Task: estimate the HSE06+D3 result for C2H6Zn (No. 14) (P = 1 GPa).
Answer: lattice constant a 6.872 Å, lattice constant b 7.090 Å, lattice constant c 7.622 Å, density 1.962 g/cm³, mean distance to the nearest neighbour 1.185 Å and shortest distance from H to its first shell of neighbours 1.090 Å

Task: estimate the BLYP result for Na2FeBr4 (No. 65) (↑↑↓ spin order).
Answer: largest spin moment on one atom 3.444 μB

Task: estimate the r2SCAN meta-GGA result for HfZrTiN3 (P2/m).
Answer: density of states within about 0.4 eV of the Fermi level 0.341 states/eV per atom

Task: estimate the TASK result for SeO2 (Pmc21) (+1.5% biaxial strain in the (100) plane).
Answer: median energy of the optical transitions 8.245 eV

Task: estimate the HSE06 hybrid DFT result for NbMoCo (P2/m).
Answer: calculated band gap 0.0 eV

Q: What does DFT (PBEsol) give for iron diindium tetrasulfide (No. 82)?
A: The energy of formation is -0.5 eV per atom.

Task: estimate the GFN1-xTB (tight binding) result for 3C-SiC (F-43m) (-1% biaxial strain in the (111) plane).
Answer: hole mass (harmonic mean over directions) 0.746 m_e, energy relative to the unstrained cell 3.530 meV/atom and mean in-plane stress, positive in tension -5.091 GPa
Experimentally, unstrained SiC (3C, F-43m) has a hole mass of 0.45 m_e.

Task: estimate the r2SCAN meta-GGA result for RhCoAl2 (No. 225).
Answer: calculated band gap 0.0 eV

Task: estimate the r2SCAN meta-GGA result for Cs4KCuO2Te (P4/mmm).
Answer: elastic constant C33 40.25 GPa, elastic constant C44 4.91 GPa, Poisson's ratio (Hill average) 0.338, longitudinal speed of sound in a polycrystal 2.724 km/s, transverse speed of sound in a polycrystal 1.349 km/s and elastic Debye temperature 136.2 K

Task: estimate the DFT-LDA result for CsCl-type TiRu (ε = +1.5% along [111], all other strain components zero).
Answer: density of states within about 0.2 eV of the Fermi level 0.263 states/eV per atom, mean Fermi velocity 7.016 10⁵ m/s, energy relative to the unstrained cell 3.389 meV/atom and uniaxial stress, positive in tension 5.322 GPa

Task: estimate the r2SCAN meta-GGA result for Sr2TiBiO6 (No. 148).
Answer: lattice constant a 5.843 Å, lattice constant c 13.98 Å, density 6.364 g/cm³ and mean distance to the nearest neighbour 2.104 Å

Task: estimate the DFT (PBEsol) result for PbSn2Se3 (No. 71) (+2.25% isotropic strain within the (001) plane).
Answer: energy relative to the unstrained cell 8.426 meV/atom and mean in-plane stress, positive in tension 2.149 GPa

Task: estimate the r2SCAN meta-GGA result for IrCu5 (No. 155).
Answer: energy of formation 0.1 eV per atom

Task: estimate the PET-OMAD-S (machine-learned potential) result for alpha′-Ag3In (No. 221).
Answer: lowest optical phonon at the zone centre (negative if imaginary) 90.03 cm⁻¹

Q: What does TASK give for CuNiSn (No. 189) (lattice fixed to that of PdNiSn)?
A: The density of states within about 0.2 eV of the Fermi level is 0.512 states/eV per atom.

Task: estimate the DFT (PBEsol) result for Nb2Cu5Al (Pmmm).
Answer: density of states within about 0.2 eV of the Fermi level 1.359 states/eV per atom